{"formula": "ordered Hf₀.₅Zr₀.₅O₂", "sg": "Pc, No. 7", "case": "complex formed by a Ta-on-Hf substitution and a Ga-on-Hf substitution, modeled as an ordered alloy", "xc": "DFT-r2SCAN", "metastable (3−/2−) charge transition level above the VBM [eV]": 4.50}
{"formula": "Ge₀.₁₄₃Zn₀.₈₅₇Te", "sg": "F4̄3m, No. 216", "case": "randomly substituted solid solution", "xc": "DFT-HSE06", "computed VBM–CBM gap [eV]": 1.79}
{"formula": "Bi₆MgO₈(SO₄)₂", "sg": "C2, No. 5", "case": "O monovacancy, 2b (0, 0.28, 0.5)", "xc": "DD-RSH-CAM", "remark": "further charges may be stable", "(0/2+) charge transition level above the VBM [eV]": 3.32, "(0/2+) charge transition level below the CBM [eV]": 2.04}
{"formula": "Sc₄S", "sg": "R3̄m, No. 166", "case": "(101̄1) facet, Sc-terminated, with Sc and S beneath", "xc": "DFT-r2SCAN", "work function Φ [eV]": 2.98}
{"formula": "monoclinic ZrO2", "sg": "P21/c", "case": "F on O's site next to N on O's site", "xc": "PBE0", "remark": "F_O–N_O(+5) may not be converged", "(3+/5+) charge transition level above the VBM [eV]": 1.70}
{"formula": "orthorhombic perovskite thulium orthoferrite", "case": "(001) facet, O-terminated, with 2 O and Tm beneath, from the bulk band edges", "xc": "r2SCAN+U", "remark": "4f levels left out", "E_vac − E_CBM [eV]": 2.85}
{"formula": "ScInS₂", "sg": "R3̄m, No. 166", "case": "interstitial S, under the most favorable growth conditions for the defect", "xc": "r2SCAN with HSE06 band edges", "remark": "further charges may be stable", "formation energy (charge 0, Fermi level at VBM) [eV]": 2.35, "formation energy (charge -1, Fermi level at VBM) [eV]": 2.97, "formation energy (charge -2, Fermi level at VBM) [eV]": 3.14}
{"formula": "ordered Cu₂Cd₀.₅Zn₀.₅SnS₄", "sg": "P4̄2m, No. 111", "case": "Tb-on-Cd substitution", "xc": "r2SCAN with HSE06 band edges", "remark": "4f levels left out", "(0/+) charge transition level above the VBM [eV]": 1.12, "(0/+) charge transition level below the CBM [eV]": 0.01}